formula & symmetry & system & theory & remark & result \\
\hline
bare α-Al2O3(1-102) & - & ordered monolayer of the thiol C12H26S (R-SH → RS* + H*, R = dodecyl, H* on a surface anion), 4.11 molecules per nm², 1 per cell & rev-vdW-DF2 & this kind of calculation missed its lab check; such tilts were far too large & chain tilt θt away from the perpendicular to the surface 46 deg \\
one additional Ga atom in an amorphous SiOₓ network with x = 1.75 & - & charge +1, mean over cells & r²SCAN & not checked against measurements; the glass is a bond-switching model & barrier for 10 Å migration out of its deepest site 0.62 eV \\
cubic ZnTe & - & tin incorporated on the zinc sublattice (Sn(Zn)), neutral, Sn relaxed off the site, like an interstitial beside a vacancy, 1e20 defects/cm³, 300 K, relaxation-time approximation & r2SCAN + T-matrix and Boltzmann transport & this method missed its lab check & phonon frequency f_50 at 50% of the accumulated κph 0.86 THz; phonon MFP at 50% thermal conductivity accumulation 220 nm \\
a-In–Ga–Zn–O with cation ratio In:Ga:Zn = 2:1:3 & - & Zn atom (bonded to 4 O; 3.94 Å from the defect) at an O vacancy (charge 0; the missing O was bonded to 1 In, 1 Ga and 2 Zn; nearest metals Zn at 1.6 Å, Zn at 1.6 Å, In at 2.0 Å, Ga at 2.3 Å and Zn at 3.3 Å) & r²SCAN & such values missed their lab check; a learned potential made the glass & QCC C_Q for Zn-67 21.9 MHz; ηQ 0.32 \\
monoclinic ZrO2 & P2_1/c, monoclinic & chlorine–niobium complex (Cl(O)–Nb(Zr)), charge +1, spin 1/2, on the O site with 3 Zr at a mean 2.09 Å, about C1 symmetry, nucleus: Nb with 6 O at 2.03 to 2.20 Å and 1 Cl at 2.37 Å, part of the defect and with the most spin & DD-PBE0 on HSE06 geometries & transition-metal guests' couplings missed their lab check; much of the isotropic part may be the PAW potential's error; the PAW potential put a test molecule's isotropic part far off; the orbital term is left out, and may be large & ⁹³Nb isotropic hyperfine coupling constant -233 MHz \\
isolated (100)-oriented AlN film with 6 cation layers, taken from the body-centred tetragonal P42/mnm structure & - & indexed on a 5.3 × 5.3 × 3.1 Å cell, 2×1 cell, with 3 H2O taken up on each face per 33 Å² cell & r2SCAN on r2SCAN+rVV10 geometries & the same calculation in r2SCAN+rVV10 missed its lab check & surface energy σ (mean of both faces, relative to the crystal and free H2O at 0 K) -1.88 J m⁻²; integral adsorption energy per H2O, starting from the uncovered film (negative for exothermic uptake) -2.472 eV \\
cubic diamond (C) & - & nitrogen–sulfur complex (N(C)–S(C)), charge 0, spin 1/2, about Cs symmetry, nucleus: C with 3 C at 1.49 to 1.53 Å and 1 S at 1.77 Å, 1.77 Å from the atom with the most spin & HSE & this charge is never the stable one & ¹³C hyperfine A-tensor eigenvalue closest to zero 162 MHz; A(¹³C) principal value (second largest in magnitude) 162 MHz; principal ¹³C hyperfine coupling constant of largest magnitude 197 MHz; core-polarization contribution to the ¹³C isotropic hyperfine coupling constant -10.7 MHz \\
H-covered Si(110) with one H adsorbed on each first-layer Si atom & - & one impact of a neutral 25 eV Ar atom, incident along the normal, aimed at a point 0.1 Å from the highest Si atom, on a line that passes 0.91 Å from H 1.2 Å above the top and 0.10 Å from Si at the top, slab at 0 K & RPBE on r2SCAN geometries & not checked against measurements; one trajectory, not a mean & E_final − E_initial (relaxed slab + outgoing species at rest vs. untouched slab + free projectile) 4.13 eV \\